With GGA-PBEsol, we obtain for RuGe (P6/mmm) (remark: without LO-TO splitting) a highest zone-center phonon frequency of 308 cm-1.